DFT results

Task: estimate the MEAM (force field) result for cubic FeNi3 (Fm-3m) (remark: doubtful: the cell and its end members may not have kept one structure).
Answer: enthalpy of mixing ΔH_mix with respect to pure Im-3m iron and Im-3m nickel -47.14 meV/atom

Q: What does PET-OMat-S (machine-learned potential) give for cubic FeNi (Pm-3m) (remark: doubtful: the cell and its end members may not have kept one structure)?
A: The enthalpy of mixing ΔH_mix with respect to pure Im-3m iron and Im-3m nickel is 37.39 meV/atom.